First-principles data

aqueous conversion of [Ni(NH3)3(H2O)3]²⁺ (octahedral, triplet) to [Ni(NH3)3(H2O)2]²⁺ (square pyramidal, triplet), balanced with H2O(l)
functional: ωB97M-V/SMD//B3LYP-D4 with no outer waters
remark: not checked against measurements
standard Gibbs energy change at 25 °C: 22.2 kJ/mol

wurtzite GaN, v_Ga–As_N pair, lowest-energy configuration for each charge state
functional: DFT (r2SCAN)
remark: one charge would lose its carrier to a band; not checked against measurements
transition level above valence band (-2/-3): 2.61 eV
pressure coefficient of the transition level's height above the valence band (-2/-3): 27 meV/GPa
pressure coefficient of the transition level's depth below the conduction band (-2/-3): 9 meV/GPa

hydroxylated m-HfO2(001) [7.6 bridging OH nm⁻², 1.9 OH nm⁻² → Cl], periodic surface cell, 1.05 nm² in area
functional: HSE06//r2SCAN+rVV10
highest occupied level of the slab (relative to vacuum): -7.72 eV
lowest unoccupied level of the slab (relative to vacuum): -2.10 eV

Ta4N3 in No. 139, Cu_Ta defect, ordered alloy, most stable of the symmetry-inequivalent sites
functional: optB86b-vdW on r2SCAN geometries
remark: not checked against measurements
solution energy (against bulk Cu and bulk Ta): 1.82 eV

gas-phase reaction NiHI → Ni + HI
functional: CCSD(T)//PBE0-D3(BJ)
remark: not checked against measurements; spin-orbit coupling is treated only roughly; a ground state's spin is unsure; a large T1 diagnostic; the program warned about an electronic state
reaction enthalpy at 298 K: 187.5 kJ/mol

freestanding (111)-oriented Hf0.5Zr0.5O2 thin film 3 cation layers thick, cut from the ferroelectric orthorhombic Pca2_1 phase, polar axis c, Hf and Zr in alternate planes, in-plane lattice relaxed, with areas as cut, bare
functional: one-shot HSE06 on r2SCAN+rVV10 orbitals and geometries
remark: not checked against measurements; includes the effect of the field from its faces' net charge
excess energy per surface area (mean of both faces, relative to the crystal): 1.168 J/m²
energy relative to the bulk monoclinic (P21/c) phase: 617.5 meV per cation

a-InGaZnO4, Zn atom (bonded to 4 O; to 3 O without the defect; 2.62 Å from the defect) at an O vacancy (charge +2; the missing O was bonded to 1 Ga and 2 Zn; nearest metals Zn at 1.9 Å, Ga at 2.1 Å, Zn at 2.6 Å, Zn at 2.8 Å and Zn at 3.3 Å)
functional: LAK on r2SCAN geometries
remark: such values missed their lab check; a learned potential made the glass
quadrupole coupling C_Q of ⁶⁷Zn: -30.1 MHz

substitutional Si on the N site (Si_N) in freestanding monolayer h-BN
functional: rev-vdW-DF2
most stable charge with Fermi level in mid gap: 0.00 e

amorphous indium gallium zinc oxide with an atomic ratio of In:Ga:Zn = 5:1:3, In atom (with a share of the trapped electrons; neighbours O at 2.20, 2.21, 2.23 and 2.23 Å; nearest metal In at 2.99 Å; 1.8 Å from the defect) at an O vacancy (charge 0; the missing O was bonded to 4 In; nearest metals In at 1.8 Å, In at 2.2 Å, In at 2.3 Å, In at 2.5 Å and In at 3.7 Å)
functional: DFT (r2SCAN)
remark: a learned potential made the glass
gain of s electrons in the atom's sphere (relative to the same atom without the defect): 0.15

Nb in place of one Si atom in the top plane of the Co/Si-terminated CoSi(100) surface
functional: BEEF-vdW on rescaled rev-vdW-DF2 geometries
remark: the same calculation in rev-vdW-DF2 missed its lab check on pure metals; the clean slab may be magnetic
substitution energy (Nb taken from solid Nb, Si returned to solid Si): 1.02 eV

third transition state in the aqueous cleavage of the Si-O bond of Si(OH)2-O in the ring Si(OH)2O(SiH2O)4 (a cluster model of SiO2) by acid hydrolysis with H3O⁺, 3 further explicit waters, etchant at 1 mol/L, associative path; at this point: Si-O breaks and 2 H transfers
functional: ωB97M-V/SMD//B3LYP-D4
Si-O Wiberg bond order (bond to the leaving group): 0.34
intrinsic atomic orbital charge on the central Si: 1.90 e
intrinsic atomic orbital charge on the leaving O: -0.84 e

gas-phase reaction YCp2(NiPr2) → YCp2 + NiPr2
functional: a collision-limit estimate on r2SCAN-D4//PBE0-D3(BJ)
remark: not checked against measurements
log10 of an upper bound on the high-pressure rate constant in s⁻¹ (200 °C): -15.7
log10 of an upper bound on the high-pressure rate constant in s⁻¹ (300 °C): -9.3
log10 of an upper bound on the high-pressure rate constant in s⁻¹ (400 °C): -4.9

zinc-blende AlAs, Ru_Al defect, 1E20 defects/cc, defect charge +1, free-carrier scattering off
functional: r2SCAN + T-matrix and Boltzmann transport
remark: this method missed its lab check on dopants that give free carriers; the defect's scattering is probably a little low
mean phonon-defect scattering rate from the force-constant change alone (0.5 THz): 0.0024 ns⁻¹
mean phonon-defect scattering rate from the force-constant change alone (1 THz): 0.037 ns⁻¹
mean phonon-defect scattering rate from the force-constant change alone (1.5 THz): 0.25 ns⁻¹
mean phonon-defect scattering rate from the force-constant change alone (2 THz): 1.5 ns⁻¹
mean phonon-defect scattering rate from the force-constant change alone (3 THz): 11 ns⁻¹
mean phonon-defect scattering rate from the force-constant change alone (4 THz): 21 ns⁻¹

the reaction MoI4* + SiI3* → MoI3* + SiI4* on Si-terminated tetragonal MoSi2(112)
functional: harmonic transition-state theory on r2SCAN+rVV10//rev-vdW-DF2
remark: the same calculation in rev-vdW-DF2 missed its lab check on barriers; an adsorbate has partly split; close to its periodic image, so may depend on the cell's size; only an estimate, as no saddle converged
log10 of the backward rate constant in s⁻¹ (300 °C, per site at unit coverages): -7.6

a-In-Ga-O (cation ratio In:Ga = 1:1), O atom (bonded to 1 In and 2 Ga; 3.14 Å from the defect) at an O vacancy (charge +2; the missing O was bonded to 2 In and 1 Ga; nearest metals In at 2.1 Å, In at 2.7 Å, Ga at 3.0 Å, Ga at 3.1 Å and Ga at 3.2 Å)
functional: HSE06 on r2SCAN geometries
remark: such values missed their lab check; a learned potential made the glass; includes a lasting rearrangement of the glass
quadrupole coupling C_Q of ¹⁷O: -5.19 MHz

amorphous Al2O3 with 7.2 OH/nm², SnCl4 adsorbed, surface cell area 1.11 nm², p = 10 Pa
functional: transition-state theory on r2SCAN+rVV10
remark: not checked against measurements; one patch of a glass that a learned potential made; the slab has a lower form
log10 of the equilibrium fractional coverage by the intact molecule, ignoring reactions (250 °C): -0.1

the gas-phase dissociation SiF2ClI⁻ → SiFClI⁻ + F
functional: ωB97M-V//ωB97X-D3(BJ)
remark: not checked against measurements
dissociation energy at 0 K: 4.50 eV

Al(CH3)Br2* fragmentation step giving AlBr2* + CH3* on an Mo(111) slab
functional: r2SCAN+rVV10//rev-vdW-DF2
remark: the same calculation in rev-vdW-DF2 missed its lab check
activation barrier from the adsorbed reactant: 0.57 eV
energy of the transition state relative to the gas-phase reactant: -3.64 eV

Si vacancy on Ni/Si-terminated δ-Ni2Si(001), bulk-terminated, minimum-surface-energy termination
functional: PBEsol + transition-state theory with r2SCAN vibrations
remark: the same calculation in r2SCAN missed its lab check on pure metals' adatoms; its lowest form is Si vacancy plus Ni vacancy plus Ni adatom; a lower form of the defect may exist; may not be converged with the cell's size; this ideal face wouldn't be stable in equilibrium
log10 of the defect's own diffusion coefficient in cm²/s at 300 °C (along [010]): -9.1

GeO2 film on the Ge(111) substrate, mean line of the regular Ge atoms inside the amorphous GeO2 in a stack
functional: HSE06 ΔSCF
remark: one small model of the interface; includes this model's interface dipole
difference of the Ge 2p binding energy from that of gaseous GeH4 (the solid's counted from the valence band maximum of Ge, and the gas's from the vacuum level): -5.26 eV

2H-AlN, La_Al defect, μi = μi(pure element) for every species
functional: hybrid DFT (HSE06)
remark: a hybrid suits this metal reservoir poorly; not checked against measurements
formation energy with Fermi level in mid gap: 3.22 eV
most stable charge with Fermi level in mid gap: 0.00 e
formation energy with Fermi level at valence band top (charge +1): 2.64 eV
formation energy with Fermi level at valence band top (charge 0): 3.22 eV

the reaction WOF2* → WOF* + F* on W(110)
functional: harmonic transition-state theory on optB88-vdW//rev-vdW-DF2
remark: the same calculation in rev-vdW-DF2 missed its lab check on barriers
log10 of the forward rate constant in s⁻¹ (200 °C): 11.0
log10 of the forward rate constant in s⁻¹ (300 °C): 11.4
log10 of the forward rate constant in s⁻¹ (400 °C): 11.6
log10 of the backward rate constant in s⁻¹ (300 °C, per site at unit coverages): 8.5
log10 of the reaction probability per collision from the gas (300 °C): 0.0

atomic C adlayer on Rh(111), slab area 1.01 × 10⁻¹⁴ cm² per cell
functional: rev-vdW-DF2
remark: the surface itself rearranges
mean formation energy per adsorbate (12.9 per nm², against CH4(g) and H2(g)): 2.62 eV

W on Ga's site near the interface of amorphous HfO2 on amorphous InGa3Zn2O8, 1.5 Å into the amorphous InGa3Zn2O8 from interface 1
functional: DFT (r2SCAN)
remark: one site in one model; shallow levels aren't counted; includes a wider rearrangement of the stack
stable charge across the gap of amorphous InGa3Zn2O8: 3 e

HgTaS2 in R-3m, r2SCAN structure
functional: r2SCAN + Boltzmann transport with a constant mean free path
remark: not checked against measurements; without dispersion, so weakly bound layers or chains may lie too far apart; the lattice has imaginary phonons at 295 K in one or more functionals
transverse orbital magnetoresistance Δρ/ρ (averaged over three axes, with field times mean free path at 100 T nm): 0.65 %
transverse orbital magnetoresistance Δρ/ρ (averaged over three axes, with field times mean free path at 1000 T nm): 30 %
longitudinal orbital magnetoresistance Δρ/ρ (averaged over three axes, with field times mean free path at 100 T nm): 0.30 %
longitudinal orbital magnetoresistance Δρ/ρ (averaged over three axes, with field times mean free path at 1000 T nm): 16 %

peroxide-type STH defect (q = +2) in a-InGaZnO (In/Ga/Zn = 4/2/3), on atoms no more than a few Å from an O site at the VB top that originally had Zn–O bonds of 1.93 and 2.02 Å and one In–O bond of 2.06 Å
functional: hybrid DFT (HSE06)
remark: a learned potential made the glass; not checked against measurements, and a related check on crystals missed; one site in one model
transition level below conduction band (+2/0): 1.43 eV
transition level above valence band (+2/0): 0.81 eV

amorphous SiO2 with 4.1 OH/nm², band of the O-H stretch of hydrogen-bonded OH bonded to Si (the highest in wavenumber of 3 such; one mode per cell) at the reacting site before the step O-H* + O-SiMe2(NMe2)* → (O)2SiMe2* + HNMe2 (earlier: SiMe2(NMe2)2 binds at O-H and loses NMe2 as HNMe2), computational cell 1.5 nm² in area
functional: r2SCAN+rVV10
remark: one small patch, and a learned potential made the glass
mean length of the stretching bonds: 0.969 Å
Cartesian force constant between the bond's two atoms (along the bond): 46.0 eV/Å²
hydrogen-bond length from H to O: 2.01 Å

GeS2 (amorphous), one Ar atom, most favorable site in one cell, center to nearest glass atom 3.25 Å before insertion, shortest contact after insertion 3.40 Å for Ar–Ge
functional: r2SCAN+rVV10
remark: not checked against measurements; a learned potential made the glass
solution energy (from the free gas, negative if bound): -0.18 eV
zero-point correction to the solution energy: 0.01 eV

an isolated pair of neutral Se and Ir atoms, lowest electronic state found, relative to the separate atoms
functional: scalar-relativistic ωB97M-V
remark: not checked against measurements
interaction energy (0.8 Å apart): 539.8 eV
interaction energy (0.9 Å apart): 331.9 eV
interaction energy (1 Å apart): 206.7 eV

the reaction BBB* → B2* + B* on Al-terminated Al3Ti(110)
functional: harmonic transition-state theory on optB88-vdW//rev-vdW-DF2
remark: the same calculation in rev-vdW-DF2 missed its lab check on barriers; the surface itself rearranges; the saddle has no imaginary mode on a rigid slab
log10 of the forward rate constant in s⁻¹ (200 °C): -0.3
log10 of the forward rate constant in s⁻¹ (300 °C): 2.1
log10 of the forward rate constant in s⁻¹ (400 °C): 3.7
log10 of the backward rate constant in s⁻¹ (300 °C, per site at unit coverages): 8.2

gaseous IrFCl2, name: dichlorofluoroiridium
functional: ωB97M-V without VV10//ωB97X-D3(BJ)
remark: not checked against measurements
mean static electronic polarizability: 10.1 Å³

thermal RhSi ALD (first pulse: Rh(CH2CHCH2)3, second pulse: Si3H8, substrate: Si-terminated RhSi(011), prototype: MnP, axes: b < a < c), doses: 10 Pa for 2 s then 100 Pa for 10 s, with 5 s purges
functional: a mean-field microkinetic model on rev-vdW-DF2 (worse than guessing on published processes)
remark: this model missed its lab check; growth from the precursor alone may be false; the precursor already loosens a ligand as it lands; the model has no sink for the precursor's carbon, so any that stays limits growth; self-limited growth, with solid C favoured
net Rh growth per cycle (100 °C): 0.42 atoms/nm²
net Si growth per cycle (100 °C): 0.56 atoms/nm²
net Rh growth per cycle (200 °C): 1.8 atoms/nm²
net Si growth per cycle (200 °C): 2.4 atoms/nm²